monoclinic HgZnGaAs2 (space group P2/m)
functional: PBE
unit cell dimension a: 5.454 Å
unit-cell edge length b: 3.671 Å
c-axis lattice parameter: 5.759 Å
density ρ: 7.261 g/cc
mean nearest-neighbour distance: 2.716 Å
interaxial angle β in the conventional cell: 105.7 °

Ga4P2AsSb (space group Amm2)
functional: GFN1-xTB (tight binding)
average volume per atom: 24.3 A^3/atom

cubic Al3GaP4 (space group P-43m), +1.6% (111) biaxial strain
functional: GFN1-xTB (tight binding)
strain energy: 4.728 meV per atom
mean in-plane normal stress in the tension-positive convention: 2.209 GPa

KYSn2O6 (space group Amm2), started as Cm
functional: r²SCAN
structural energy difference relative to the Amm2 form: 0.00 meV per atom

orthorhombic Li2CoGaF7 (space group Imma)
functional: r²SCAN
net magnetization: 0.27 μB/atom

cubic BaF2 (space group Fm-3m), under uniaxial strain of +1.6% in the [111] direction, other dimensions fixed
functional: rSCAN
calculated minimum direct energy gap: 7.252 eV
expt.: unstrained BaF2 (fluorite, Fm-3m): smallest direct gap = 11.0 eV (single crystal, Γ15-Γ1 interband transition, above exciton peak, reflection spectra)

TiPdAgAl (space group F-43m)
functional: PET-MAD-S 1.6 (machine-learned potential)
ΔH_f: -0.28 eV atom⁻¹

Cd3In2GeO8 (space group Cm)
functional: SevenNet-0 (machine-learned potential)
Voigt–Reuss–Hill shear modulus: 27.35 GPa
Young's modulus (Voigt–Reuss–Hill average): 75.80 GPa
ν_VRH: 0.386
longitudinal acoustic velocity (polycrystalline average): 4.785 km/s
polycrystalline shear wave velocity: 2.065 km/s
Debye temperature (elastic): 286.9 K

cubic BaB6 (space group Pm-3m)
functional: PET-MAD-S 1.6 (machine-learned potential)
min. optical phonon freq. at Γ (imag. as negative): 196.8 cm-1

TiTaCN (space group R3m)
functional: LDA
average volume per atom: 10.0 A^3/atom

rhombohedral MgGeN2 (space group R3m), +0.75% (0001) biaxial strain
functional: MACE-MPA-0 (machine-learned potential)
strain energy: 1.283 meV per atom
mean in-plane normal stress in the tension-positive convention: 2.159 GPa

orthorhombic GaB5As6 (space group Pmm2), under uniaxial strain of -3% in the [001] direction, other dimensions fixed
functional: GFN1-xTB (tight binding)
strain energy: 9.601 meV per atom
σ_uniaxial (tensile > 0): -7.129 GPa

monoclinic Sn3Ge4Si3 (space group Cm), +3% (11-20) biaxial strain
functional: GFN1-xTB (tight binding)
strain energy: 15.59 meV per atom
mean in-plane normal stress in the tension-positive convention: 3.109 GPa

trigonal Al2Ge2O5 (space group P-3m1), cell parameters taken from Sc2Ge2O5
functional: rev-vdW-DF2
mean nearest-neighbour distance: 2.166 Å
average nearest-neighbor distance at the 3-coordinate Al site: 1.959 Å

orthorhombic Hf3TaSi8 (space group C222)
functional: PBE
DOS near E_F (about ±0.4 eV): 0.250 states/eV per atom

monoclinic SnSiGe2O8 (space group C2/m), C2/m chemical order, 33% hetero-pairs
functional: MACE-MPA-0 (machine-learned potential)
average volume per atom: 10.0 A^3/atom